Simulation summary

rhombohedral In2Al2As3Bi (R3m, no. 160)
functional: rev-vdW-DF2
average DOS within approximately ±0.2 eV of the Fermi level: 0.154 states/eV per atom

cubic Li2RhGa (F-43m, no. 216)
functional: DFT (LDA)
average DOS within approximately ±0.2 eV of the Fermi level: 0.332 states/eV per atom
Fermi velocity averaged over the Fermi surface: 7.686 10⁵ m/s

orthorhombic Nb3MoRu2 (Cmmm, no. 65)
functional: DFT-HSE06
average DOS within approximately ±0.2 eV of the Fermi level: 0.414 states/eV per atom

CaPdAl6 (P4/mmm)
functional: DFT-HSE06
average DOS within approximately ±0.2 eV of the Fermi level: 0.257 states/eV per atom
GH: 38.81 GPa
E_VRH: 100.2 GPa
c11: 139.6 GPa
c12: 21.88 GPa
c13: 72.61 GPa